Calculated properties

SrMgH4 (space group Cmc21) by HSE06 => heat of formation -0.4 eV per atom
Ti4CoSn (space group #124) by LDA (remark: doubtful: it includes the strain energy of another functional's geometry) => heat of formation -0.2 eV per atom
ordered Hf1.5Ti0.5Ru (space group #38) by r²SCAN => heat of formation -0.5 eV per atom
ZrIr (space group #63) by vdW-DF3-opt2 (remark: doubtful: it includes the strain energy of another functional's geometry) => heat of formation -0.9 eV per atom
Ni2Cu3Al5 (space group #8) by GGA-PBEsol => heat of formation -0.4 eV per atom
MgNiIn (space group #62) by rMS-RPBEl (remark: doubtful: it includes the strain energy of another functional's geometry) => heat of formation -0.2 eV per atom
CaCr2O6 (space group C2/m) by r²SCAN => heat of formation -2.2 eV per atom
D024 TiPt3 (space group P63/mmc) by GGA-PBEsol => heat of formation -0.9 eV per atom
Ga2Sn2Bi (space group #139) by PBEsol+D3(BJ) (remark: doubtful: it includes the strain energy of another functional's geometry) => heat of formation 0.0 eV per atom
Al8C2S7O (space group #8) by GGA-PBEsol => heat of formation -0.9 eV per atom
BaMo3Te3 (space group #176) by HSE06 => heat of formation -0.7 eV per atom
Sr2Ag2In (space group #15) by HSE06 (remark: doubtful: it includes the strain energy of another functional's geometry) => heat of formation -0.3 eV per atom
Cs2TlAs (space group #11) by PET-OMat-S (machine-learned potential) => heat of formation -0.3 eV per atom
IrRh2Pt (space group R-3m) by r²SCAN => heat of formation 0.0 eV per atom
Fe2Co4PdPt5 (space group Cm) by SevenNet-l3i5 (machine-learned potential) => heat of formation 0.1 eV per atom
PbAl2O4 (space group #40) by SCAN (remark: doubtful: it includes the strain energy of another functional's geometry) => heat of formation -2.8 eV per atom
Cu2Pd8Pt (space group #12) by MACE-MPA-0 (machine-learned potential) => heat of formation 0.0 eV per atom
TiTaNbMo6 (space group #149) by LDA (remark: doubtful: it includes the strain energy of another functional's geometry) => heat of formation -0.1 eV per atom
Ba2TiMnSe6 (space group P-3m1) by HSE06 (remark: doubtful: it includes the strain energy of another functional's geometry) => heat of formation -1.4 eV per atom
VRh5 (space group #65) by r²SCAN+SOC (remark: doubtful: it includes the strain energy of another functional's geometry) => heat of formation -0.3 eV per atom
AlSiO3 (space group P-31m) by SevenNet-l3i5 (machine-learned potential) => heat of formation -2.6 eV per atom
AlIn3Ga2Te6 (space group Cm) by PET-OMat-S (machine-learned potential) => heat of formation -0.3 eV per atom
Mg2Al3GaTe8 (space group C2) by GGA-PBEsol => heat of formation -0.5 eV per atom
SnP2 (space group Pa-3) by SG4 (remark: doubtful: it includes the strain energy of another functional's geometry) => heat of formation 0.0 eV per atom
Au8Ag3Ga2 (space group #65) by BEEF-vdW (remark: doubtful: it includes the strain energy of another functional's geometry) => heat of formation 0.0 eV per atom
In3AlGaPAs4 (space group C2) by GGA-PBEsol => heat of formation -0.3 eV per atom
ordered Hf0.5Ti0.5Ni (space group #11) by LDA (remark: doubtful: it includes the strain energy of another functional's geometry) => heat of formation -0.5 eV per atom
CaZn3RuO6 (space group #167) by SevenNet-l3i5 (machine-learned potential) => heat of formation -1.3 eV per atom
K2Li2RhO4 (space group #12) by MS1 (remark: doubtful: it includes the strain energy of another functional's geometry) => heat of formation -1.5 eV per atom
CaMgSbI (space group #166) by rVV10 => heat of formation -1.2 eV per atom
Nb2Pd2SiGe (space group #31) by r²SCAN => heat of formation -0.6 eV per atom
ordered LiBr0.5I0.5 (space group #122) by GGA-PBEsol => heat of formation -1.5 eV per atom